At the hybrid DFT (HSE06) level, RuCoCuAl in F-43m shows a calculated band gap Eg of 0.00 eV. According to DFT (r2SCAN), an Au2Cu(001) slab in I4/mmm (slab thickness = 5.5 Å) has an E_vac − EF of 4.94 eV. At the PET-OMAD-S (machine-learned potential) level, ScTa5Nb3 in Imm2 shows a bulk modulus K of 137 GPa. At the DFT (PBEsol) level, Zr5Cu2Al in C2/m (remark: doubtful: it relaxed to a cell whose proportions differ from the given one's by over 8%) shows a density of states within about 0.4 eV of the Fermi energy of 0.847 states/eV per atom.